DFT results

r2SCAN+rVV10 predicts that a BiO<sub>5</sub>RbSr<sub>2</sub>(001) slab (P2<sub>1</sub>/c, monoclinic) has a specific surface energy of 0.69 J m⁻².
r2SCAN predicts that the (11-1) surface of Pd5B (P21/c) has a specific surface energy of 1.62 J m⁻².
r2SCAN+D4 predicts that a GeSe<sub>3</sub>Si(110) slab (P2<sub>1</sub>/c, monoclinic) has a specific surface energy of 0.18 J m⁻².
r2SCAN+rVV10 predicts that the (101) surface of In4As3Se (I-42m) has a specific surface energy of 0.45 J m⁻².